DFT results

| compound | symmetry | system | theory | average DOS within approximately ±0.4 eV of the Fermi level [states/eV per atom] |
|---|---|---|---|---|
| dichromium boride (Cr2B) | I4/mcm | - | LDA | 0.841 |
| Fe2P-type dipalladium silicide | - | - | HSE | 0.168 |
| CGe2Si5 | P3m1 | gallium on the silicon site (Ga_Si) (site 3 of 5), 5% Ga | r²SCAN | 0.093 |
| C3GeSi4 | Pm | neutral silicon monovacancy (V_Si) (site 4 of 8), 32-atom cell | GGA-PBEsol | 0.141 |